Calculated properties

When LiTiF5 (C2/c) is calculated with r²SCAN, the minimum Ti–F interatomic distance is 1.84 Å and the minimum Li–F interatomic distance is 1.86 Å.
When Ag5OF4 (I4/m, #87) is calculated with r²SCAN, the ω_p is 1.68 eV, the square root of the mean-square Fermi velocity is 1.89 ×10⁵ m/s, the ρ_0λ product is 34.8 ×10⁻¹⁶ Ω m², the smallest intraband plasma frequency is 0.82 eV, the largest principal value of ω_p is 2.66 eV and the ρλ product along the best axis is 13.9 ×10⁻¹⁶ Ω m².
When MnFeAl2 (Pmm2, #25) is calculated with r²SCAN, the product of resistivity and electron mean free path along the least favourable axis is 34.8 ×10⁻¹⁶ Ω m².
We ran r²SCAN on La2NiPt3Ga4 (P-4m2, #115) and found that its mean net atomic charge of La from Bader analysis is 1.65 e, its mean net atomic charge of Ni from Bader analysis is -0.36 e, its mean net atomic charge of Pt from Bader analysis is -1.44 e and its mean net atomic charge of Ga from Bader analysis is 0.34 e.